Mg2SiO4 [P-3m1], -2.4% biaxial strain in the (0001) plane, other dimensions held
functional: HSE06
average nearest-neighbour interatomic distance: 1.751 angstrom
minimum distance from Si to its nearest neighbors: 1.608 angstrom
longest center-to-vertex distance in the Si coordination polyhedron: 1.647 angstrom

InScBi [P4/nmm], using the MgScBi cell parameters
functional: r²SCAN
average nearest-neighbour interatomic distance: 3.050 angstrom
average In-site bond length (9 nearest neighbors): 3.156 angstrom

HfZr2Pt4Bi4 [I-42m], [100], [001] shear strain component = +1.12%
functional: HSE06
average nearest-neighbour interatomic distance: 2.732 angstrom
minimum distance from Zr to its nearest neighbors: 2.748 angstrom
longest center-to-vertex distance in the Zr coordination polyhedron: 2.762 angstrom

BaAg2Si [R3m], using the BaCu2Si cell parameters
functional: r²SCAN
average nearest-neighbour interatomic distance: 2.675 angstrom
average Ag-site bond length (6 nearest neighbors): 2.607 angstrom

T′-phase La2CuO4, [100], [001] shear strain component = +2.4%
functional: r²SCAN
average nearest-neighbour interatomic distance: 2.206 angstrom
minimum distance from O to its nearest neighbors: 1.996 angstrom
longest center-to-vertex distance in the O coordination polyhedron: 2.378 angstrom

Ti4GeN2 [Cmcm], +3% uniaxial deformation along [100], cell otherwise fixed
functional: r²SCAN
average nearest-neighbour interatomic distance: 2.161 angstrom
minimum distance from Ti to its nearest neighbors: 2.066 angstrom
longest center-to-vertex distance in the Ti coordination polyhedron: 2.240 angstrom

Ni3Pd3Sn2 [P2_1/m], [001], [010] shear strain component = +1.5%
functional: r²SCAN
average nearest-neighbour interatomic distance: 2.602 angstrom
minimum distance from Sn to its nearest neighbors: 2.550 angstrom
longest center-to-vertex distance in the Sn coordination polyhedron: 3.248 angstrom

Tl2WBr6 [Fm-3m], -3% biaxial strain parallel to (111), zero out-of-plane strain
functional: r²SCAN
average nearest-neighbour interatomic distance: 2.736 angstrom
minimum distance from W to its nearest neighbors: 2.504 angstrom
longest center-to-vertex distance in the W coordination polyhedron: 2.504 angstrom

C8H6Se2 [P2_1/c], using the C8H6S2 cell parameters
functional: HSE06+D3
average nearest-neighbour interatomic distance: 1.213 angstrom
average Se-site bond length (2 nearest neighbors): 1.858 angstrom

E-phase TiNiSi, +2% uniaxial deformation along [100], cell otherwise fixed
functional: r²SCAN
average nearest-neighbour interatomic distance: 2.395 angstrom
minimum distance from Si to its nearest neighbors: 2.296 angstrom
longest center-to-vertex distance in the Si coordination polyhedron: 2.642 angstrom

ScAlN2 [C2/m], using the GaAlN2 cell parameters
functional: PBEsol
average nearest-neighbour interatomic distance: 2.028 angstrom
average Sc-site bond length (6 nearest neighbors): 2.108 angstrom

Ta5Mn3 [P4/mmm], +2.25% uniaxial deformation along [001], cell otherwise fixed
functional: r²SCAN
average nearest-neighbour interatomic distance: 2.668 angstrom
minimum distance from Ta to its nearest neighbors: 2.666 angstrom
longest center-to-vertex distance in the Ta coordination polyhedron: 3.465 angstrom

CrMn3Ni2 [Amm2], +2.4% biaxial strain parallel to (001), zero out-of-plane strain
functional: r²SCAN
average nearest-neighbour interatomic distance: 2.456 angstrom
minimum distance from Mn to its nearest neighbors: 2.432 angstrom
longest center-to-vertex distance in the Mn coordination polyhedron: 2.546 angstrom

Ni2Ru [P2/m], using the Ni2Cu cell parameters
functional: PBEsol
average nearest-neighbour interatomic distance: 2.434 angstrom
average Ru-site bond length (12 nearest neighbors): 2.477 angstrom

Ti3Nb3C4 [P3m1], on the lattice of Ti3Cr3C4
functional: PBEsol
average nearest-neighbour interatomic distance: 2.038 angstrom
mean first-shell distance ⟨R⟩ for the Nb site: 2.129 angstrom

perovskite YCrO3, +1.6% uniaxial deformation along [100], cell otherwise fixed
functional: r²SCAN
remark: not the ground state
average nearest-neighbour interatomic distance: 2.045 angstrom
minimum distance from Y to its nearest neighbors: 2.238 angstrom
longest center-to-vertex distance in the Y coordination polyhedron: 2.654 angstrom